monoclinic V2In2O7 in No. 12 by r²SCAN+U -> volume 13 Å^3/atom
CuHgGaTe3 in Cm, temperature: 300 by r²SCAN+rVV10 (remark: without scattering by electrons) -> maximum directional lattice thermal conductivity at 300 K from the Boltzmann transport equation with r2SCAN 2.72 W/(m K), direction-averaged phonon thermal conductivity of the isotopically pure crystal at 300 K from the Boltzmann transport equation with r2SCAN 2.20 W/(m K), phononic thermal conductivity κph parallel to the crystallographic a axis at 300 K from the BTE at the r2SCAN level 2.00 W/(m K), BTE-calculated b-direction phonon thermal conductivity κph at 300 K in r2SCAN 2.72 W/(m K), lattice thermal conductivity κL in the c direction at 300 K from the phonon BTE with the r2SCAN functional 1.84 W/(m K)
monoclinic MoLiO3 in No. 9 by r²SCAN+U -> shear elastic modulus 89 GPa, modulus of elasticity 220 GPa
tetragonal zirconium orthogermanate in No. 88, (001) surface plane by the study of adsorption in HSE06 (starting from r²SCAN's structures) -> H adsorption energy (HSE06) 0.76 eV
Zr3Pd4 in R-3 by r²SCAN+rVV10 -> shear elastic modulus 33 GPa, modulus of elasticity 92 GPa
Ba2NiWO6 in Fm-3m by r²SCAN+U+rVV10 -> bulk modulus B 151 GPa
orthorhombic FeMn in No. 51, (100) surface plane, slab: large by RPBE (remark: relaxed again to a b axis 7% shorter than its try's) -> DFT-RPBE adsorption energy E_ads of N -1.00 eV, DFT-RPBE adsorption energy E_ads of O -1.05 eV, RPBE adsorption energy difference E_ads(N) − E_ads(O) 0.051 eV
tetragonal silver orthosilicate in No. 86, neutral missing silicon atom (V_Si) by DFT-r2SCAN -> net magnetic moment of the vacancy supercell relative to the pristine supercell 0.00 μB
Mn2Al5 in P63/mmc by DFT-r2SCAN -> E_form -0.2 eV per atom
Cd2ZnSe2S in Imm2 by DFT-r2SCAN -> volumetric mass density 5.23 g cm⁻³, energy relative to the most stable decomposition products 38 meV/atom, cohesive energy 2.73 eV per atom
orthorhombic Al8Co2Mn in No. 65, spin polarisation off by DFT-r2SCAN -> volume 16 Å^3/atom
orthorhombic PbGa5 in No. 65, (001) surface plane by DFT-r2SCAN (remark: perhaps lowered by a distortion) -> surface energy σ 0.5 J/m2
NaSrP in P-62m, (11-21) surface by DFT-r2SCAN (remark: may be polar) -> surface energy σ 0.7 J/m2
CeNi3Zn2 in P6/mmm by DFT-r2SCAN -> volumetric mass density 8.31 g cm⁻³, energy relative to the most stable decomposition products 30 meV/atom, cohesive energy 3.80 eV per atom, D(EF) 0.56 per eV per atom
orthorhombic Be2CdSe3 in No. 36 by DFT-HSE06 -> calculated smallest direct band-gap energy Eg,dir 3.40 eV
rhombohedral Rh4Mn3LaO12 in No. 148 by DFT-HSE06 -> largest atom-resolved magnetic moment 3.32 μB, Js 0.00 T, energy by which FM order is favored over the best competing order -11.6 meV per magnetic atom
orthorhombic LiGe3Te4 in No. 38 by r²SCAN+rVV10 -> volume 26 Å^3/atom
Zn2GaV3O11 in P-1 by r²SCAN (on a learned potential's structures, which DFT didn't relax again where its forces were small, with any size correction from that potential's own relaxations) -> interstitial Cu migration barrier along the lowest-energy path 0.265 eV
Mg3(AsO4)2 in R-3m by DFT-r2SCAN -> volumetric mass density 4.22 g cm⁻³, energy relative to the most stable decomposition products 39 meV/atom, cohesive energy 4.78 eV per atom
monoclinic In3BiS4 in No. 9, interstitial hydrogen atom (H_i) by the study of a defect (r²SCAN+rVV10, against HSE06's band edges) -> defect formation energy at mid-gap under the most favorable growth conditions 0.58 eV
trigonal ZnMg2O3 in No. 164 by HSE06 with spin-orbit coupling where it matters, at 300 K -> HSE06 electron DOS mass 0.33 m0
Nd(OH)2Cl in P21/m by DFT-HSE06 (remark: 4f levels left out) -> calculated electronic band gap 6.5 eV
trigonal W18CoZn17N36 in No. 164 by DFT-HSE06 -> calculated electronic band gap 1.0 eV
Y2AgSe in Cmcm by DFT-r2SCAN -> E_form -1.2 eV per atom
tetragonal BiLaOSe2 in No. 129 by DFT-HSE06 -> calculated smallest direct band-gap energy Eg,dir 1.02 eV, calculated Eg (with SOC) 0.44 eV
cubic Rh2InS4 in No. 227, (311) surface plane by DFT-r2SCAN -> surface energy σ 0.7 J/m2
Ti2Sn3 in Cmce by DFT-r2SCAN -> volumetric mass density 7.15 g cm⁻³, energy relative to the most stable decomposition products -12 meV/atom, cohesive energy 4.10 eV per atom, D(EF) 0.40 per eV per atom
ScNi3Si2 in C2/m, (11-3) surface by the study of adsorption in BEEF-vdW (on RPBE's structures) -> BEEF-vdW ensemble standard deviation of the OH adsorption energy 0.22 eV, BEEF-vdW ensemble uncertainty in the Cl adsorption energy 0.16 eV, BEEF-vdW ensemble uncertainty in the adsorption energy difference between Cl and OH 0.11 eV
Ag2HgSI2 in Cmc21, (110) surface by r²SCAN+rVV10 -> surface energy σ 0.2 J/m2
trigonal Ge3Te2S in No. 164 by r²SCAN+rVV10 -> calculated electronic band gap 0.1 eV
MgCdO2 in R-3m by G0W0 with the Bethe-Salpeter equation (from r²SCAN) (remark: estimated for the indirect exciton, with the direct one at 3.70 eV) -> calculated optical gap E_opt from G_0W_0 plus the Bethe-Salpeter equation 3.16 eV
trigonal In2AuPd in No. 164, (02-21) surface plane by RPBE -> work function 4.0 eV